Simulation summary

When NaBiSiO5 (P-1) is calculated with DFT (r2SCAN), the V/N is 12.8 Å3/atom.
When TbMg₂Ni (Cmcm) is calculated with DFT (r2SCAN) (remark: 4f moments left out), the net spin moment is 0.00 μB per atom.
When GdSb₁₂As₁₁Te₃₆ (Cm) is calculated with r2SCAN+rVV10 (remark: the magnetic order is undecided), the maximum atomic magnetic moment μ_max is 7.06 Bohr magnetons, the saturation magnetisation μ_0M_s is 0.04 T and the energy by which FM order is favored over the best competing order is 0.0 meV per magnetic atom.
We ran DFT (r2SCAN) on the (100) LuScCu₄ surface (F4̄3m) and found that its r2SCAN energy change on adsorption of CH₄ without dissociation is -0.32 eV.
When Yb₂Ta₆C₇ (P3̄m1) is calculated with DFT (r2SCAN), the bulk modulus B0 is 180 GPa.
When LaYbTiN₃ (C2/c) is calculated with hybrid DFT (HSE06), the calculated minimum vertical gap between the valence and conduction bands is 1.31 eV.
When SrLaSiO₃N (Pnma) is calculated with DFT (r2SCAN), the calculated bandgap energy is 3.53 eV.
We ran r2SCAN+D4 on the (0001) Zr₂GeTe₂ surface (P3̄c1) and found that its work function is 5.21 eV.
We ran DFT (r2SCAN) on LiSr₃AlAs₂Se₂ (P2/m) and found that its density ρ is 4.23 g/cc, its energy relative to competing phases is 7 meV atom⁻¹ and its crystal binding energy relative to isolated atoms is 4.01 eV/atom.
We ran r2SCAN+D4 on alpha-GaGeTe and found that its formation energy is -0.28 eV/atom.
We ran r2SCAN+U (on a learned potential's structures, which DFT didn't relax again where its forces were small, with any size correction from that potential's own relaxations) on pyroxmangite (MnSiO₃) (remark: here with no correction for the supercell's size) and found that its lowest energy barrier for long-range migration of interstitial Cu is 0.95 eV.
When ordered In₀.₅Ga₀.₅As (Pna2₁) is calculated with DFT (r2SCAN), the formation energy is -0.41 eV/atom.
When Rb₂₄La₇ReO₂₄ (Pm) is calculated with r2SCANh, the V/N is 24.9 Å3/atom.
When AuInO2 (P63/mmc) is calculated with DFT (r2SCAN), the mean specific surface energy of the Wulff polyhedron is 0.99 J/m^2, the surface area fraction of the dominant form on the equilibrium crystal shape is 66 %, the particle flatness (Wulff model) is 1, the Wulff shape elongation is 1.67, the Wadell sphericity of the Wulff polyhedron is 0.90 and the formation energy of a 5 nm nanoparticle is -1.048 eV/atom.
When LaWB₄ (Cmmm) is calculated with r2SCAN+rVV10, the density ρ is 8.78 g/cc, the crystal binding energy relative to isolated atoms is 6.80 eV/atom and the N(EF) is 0.03 per eV per atom.
When the Heᵢ defect in CaLaN₃ (Cm) is calculated with DFT (r2SCAN), the He binding energy (one added atom) is -1.36 eV, the volume change on inserting one He atom is 7.7 Å³ and the change in total cell magnetisation on addition of one helium atom is 0.00 Bohr magnetons.